Calculated properties

Cl on O's site in amorphous InGaZnO4 (cooled at 270 K/ps), at an O site originally bonded to Ga at 1.87 Å, Zn at 2.03 Å, Zn at 2.05 Å, In at 2.26 Å; HSE06 (remark: a learned potential made the glass; not checked against measurements; one site in one model; includes a lasting rearrangement of the glass; in a larger cell the conduction band may take its electrons); transition level below conduction band (+1/-1): -0.28 eV